Computed values

1. surface step TiCl4* + Al* ⟶ TiCl3* + AlCl* on Al3Ti(110) terminated by Al: rev-vdW-DF2 (remark: this method puts whole depositions too far uphill) reaction energy (each species adsorbed separately) 0.13 eV
2. bare Ru(0001), reaction tBuCOOH → O2CtBu* + H* (by O-H scission; tBuCOOH = pivalic acid), 1.01 nm² cell: RPBE//r²SCAN+rVV10 (remark: not checked against measurements) reaction energy (from the separated reactants to the adsorbed products, with the surface annealed) -0.95 eV
3. otherwise hydrogen-terminated Si(001) 2x1 surface, reaction BH3(g) → BH2* + H* (dissociative adsorption; BH2 goes to the Ge atom and H to the Si atom) at the two atoms of one dimer (bare Si and bare Ge), 2.36 nm² cell: r²SCAN+rVV10 (remark: not checked against measurements; other bonds change too) reaction energy (from the separated reactants to the product) -2.19 eV
4. decomposition of adsorbed Ir(CH2CCH2)(CO)3 to adsorbed Ir(CO)3 and adsorbed CH2CCH2 on the Ir(211) surface: RPBE//rev-vdW-DF2 (remark: this method puts whole depositions too far uphill) reaction energy (each species adsorbed separately) -1.39 eV
5. elementary step CHNH2* + * → CHNH* + H* on RuAl(100) with Al termination: RPBE//rev-vdW-DF2 (remark: not checked against measurements) reaction energy (each species adsorbed separately) -0.76 eV
6. the reaction CH3CH2C(O)CCHC* → CH3CHC(O)CCHC* + H* on Mo(110): rev-vdW-DF2 (remark: not checked against measurements) reaction energy (each species adsorbed separately) -0.20 eV
7. hydroxylated h-La2O3(0001) with 10.0 OH/nm², reaction OH* + EtSH → SEt* + H2O (surface group's replacement), 1.20 nm² cell: RPBE//r²SCAN+rVV10 (remark: not checked against measurements; the product isn't quite the equation's) reaction energy (from the separated reactants to the separated products) 0.23 eV, reaction energy (from the separated reactants to the adsorbed products, before desorption) 0.12 eV, desorption energy of the gaseous product 0.11 eV
8. a-Si3N4 surface bearing 4.3 NH2 groups and 4.3 NH groups per nm², reaction EtSH → SEt* + H* (by S-H scission, opening one of the surface's Si-N bonds; EtSH = ethanethiol), 1.16 nm² cell: rev-vdW-DF2//r²SCAN+rVV10 (remark: not checked against measurements; its edge-sharing tetrahedra may be unusually reactive; one patch of a glass that a learned potential made; the slab has a lower form) reaction energy (from the separated reactants to the adsorbed products) -0.50 eV
9. otherwise clean Si(001)-2×1 with an in-plane strain of −1.5%, reaction H* + H* → H2(g) (recombinative desorption) at the two atoms of one dimer (Si-H and Si-H), 2.29 nm² cell: HSE06-D3(BJ)//r²SCAN+rVV10 (remark: not checked against measurements) reaction energy (to the separated products) 2.01 eV, reaction energy (to the adsorbed products, before desorption) 1.90 eV, desorption energy of the gaseous product 0.11 eV
10. a-SiO2 (4.1 OH/nm²), reaction [C4H10O3P]* + Ru(tmm)(CO)3 → [C4H10O3P]Ru(tmm)(CO)2* + CO (Ru(tmm)(CO)3 = tricarbonyl(trimethylenemethane)ruthenium) at a full inhibitor layer of butylphosphonic acid (bound by BuPO3H2 + OH* → PC4H10O3* + H2O; 3.4 per nm²), less one molecule per cell,, 1.45 nm² cell: HSE06-D3(BJ)//r²SCAN+rVV10 (remark: not checked against measurements; one patch of a glass that a learned potential made; the slab has a lower form) reaction energy (from the separated reactants to the adsorbed products) 0.53 eV, reaction energy (from the separated reactants to the separated products) 0.76 eV
11. elementary step SiF3* + * → SiF2* + F* on Mo5Si3(110) with Si termination: optB88-vdW//rev-vdW-DF2 (remark: not checked against measurements) reaction energy (each species adsorbed separately) 0.24 eV
12. SiCl2CH3* → CH3* + SiCl2* on Si-terminated tetragonal WSi2(112): RPBE//rev-vdW-DF2 (remark: not checked against measurements) reaction energy (each species adsorbed separately) -0.02 eV